We ran r2SCAN meta-GGA on AgCaIn2 in #63 and found that its unscreened free-carrier plasma energy ħω_p is 4.40 eV, its minimum unscreened ħω_p over polarizations is 3.75 eV, its lowest-energy plasmon is 11.28 eV, its plasmonic quality factor −ε1/ε2 at 633 nm is 0.06, its fraction of incident sunlight absorbed by an opaque specimen is 37 % and its T_vis of a 10 nm film is 20 %.
We ran r2SCAN meta-GGA on Au2HfPt5 in #139 and found that its unscreened free-carrier plasma energy ħω_p is 3.01 eV, its minimum unscreened ħω_p over polarizations is 2.88 eV, its fraction of incident sunlight absorbed by an opaque specimen is 37 %, its T_vis of a 10 nm film is 14 %, its spectral width of the indefinite-permittivity range is 0.00 eV and its average interband dielectric loss factor ε″ over the 800–2500 nm band is 57.
When CoGaV in #194 is calculated with r2SCAN meta-GGA, the unscreened free-carrier plasma energy ħω_p is 3.50 eV, the minimum unscreened ħω_p over polarizations is 3.41 eV, the lowest-energy plasmon is 19.50 eV, the plasmonic quality factor −ε1/ε2 at 633 nm is 0.48, the fraction of incident sunlight absorbed by an opaque specimen is 38 % and the T_vis of a 10 nm film is 26 %.
When CFe4Ga2Mn2 in #123 is calculated with r2SCAN meta-GGA, the unscreened free-carrier plasma energy ħω_p is 4.10 eV, the minimum unscreened ħω_p over polarizations is 3.76 eV, the lowest-energy plasmon is 17.06 eV, the plasmonic quality factor −ε1/ε2 at 633 nm is 0.11, the fraction of incident sunlight absorbed by an opaque specimen is 43 % and the T_vis of a 10 nm film is 26 %.
We ran r2SCAN meta-GGA on HfPd6Te in #123 and found that its unscreened free-carrier plasma energy ħω_p is 3.70 eV, its minimum unscreened ħω_p over polarizations is 3.16 eV, its lowest-energy plasmon is 12.05 eV, its fraction of incident sunlight absorbed by an opaque specimen is 46 %, its T_vis of a 10 nm film is 20 % and its spectral width of the indefinite-permittivity range is 0.00 eV.
When Ba2Pt4Sn3Sr in #115 is calculated with r2SCAN meta-GGA, the unscreened free-carrier plasma energy ħω_p is 3.18 eV, the minimum unscreened ħω_p over polarizations is 2.48 eV, the lowest-energy plasmon is 11.60 eV, the plasmonic quality factor −ε1/ε2 at 633 nm is 0.44, the fraction of incident sunlight absorbed by an opaque specimen is 47 % and the T_vis of a 10 nm film is 45 %.
We ran r2SCAN meta-GGA on MgNiRuSc in #216 and found that its unscreened free-carrier plasma energy ħω_p is 5.52 eV, its lowest-energy plasmon is 12.81 eV, its plasmonic quality factor −ε1/ε2 at 633 nm is 0.48, its fraction of incident sunlight absorbed by an opaque specimen is 39 %, its T_vis of a 10 nm film is 35 % and its average interband dielectric loss factor ε″ over the 800–2500 nm band is 32.
We ran r2SCAN meta-GGA on AgGa8Zn2 in #12 and found that its unscreened free-carrier plasma energy ħω_p is 6.02 eV, its minimum unscreened ħω_p over polarizations is 4.96 eV, its lowest-energy plasmon is 13.21 eV, its plasmonic quality factor −ε1/ε2 at 633 nm is 0.74, its fraction of incident sunlight absorbed by an opaque specimen is 23 % and its T_vis of a 10 nm film is 12 %.